Simulation summary

## defect chalcopyrite CdAl₂Te₄, Mg_Al, 2c site (0, 0.5, 0.25)
r²SCAN+rVV10 with HSE06 band edges results
remark: further charges may be stable
N_unpaired (q = 0): 1
N_unpaired (q = -1): 0.00

## ZnWO₃F₂ in Cmcm, Li_Zn
r²SCAN with HSE06 band edges results
remark: further charges may be stable
acceptor ionization energy (0/1−): 1.37 eV
(0/1−) acceptor level below the conduction band: 3.67 eV

## hexagonal RbMgF3 in P63/mmc, Rb vacancy, site 4f at 1/3 2/3 0.1, in the growth that favours it most
r²SCAN with HSE06 band edges results
remark: further charges may be stable
formation energy at the VBM for charge state 0: 0.94 eV
formation energy at the VBM for charge state -1: 3.56 eV

## geversite (PtSb₂), neutral Vac_Sb, Sb-rich growth conditions
DFT-r2SCAN results
defect formation energy without geometry optimisation: 3.39 eV
ΔM_net: 0.0 Bohr magnetons

## RbTi₂Br₉ in P2/c, Sr_Rb
DFT-HSE06 results
remark: further charges may be stable
(1+/0) donor level above the valence band: 1.73 eV
donor ionization energy (1+/0): 0.96 eV

## SrAgP in P6₃/mmc, Fe_Ag
r²SCAN with HSE06 band edges results
(1+/0) donor level above the valence band: 0.11 eV
donor ionization energy (1+/0): 0.78 eV

## CuHg₂AlSe₄ in I-4, Vac_Se, at the chemical potential limit most favorable to the defect
r²SCAN+rVV10 with HSE06 band edges results
remark: further charges may be stable
formation energy at the VBM for charge state +2: 1.10 eV
formation energy at the VBM for charge state 0: 1.42 eV
formation energy at the VBM for charge state -1: 2.60 eV
formation energy at the VBM for charge state -2: 3.48 eV

## chalcopyrite AgInTe₂, interchange of one Ag atom and one In atom, charge: 0
r²SCAN+rVV10 results
formation energy of a pair of neighbouring anti-site defects: 0.84 eV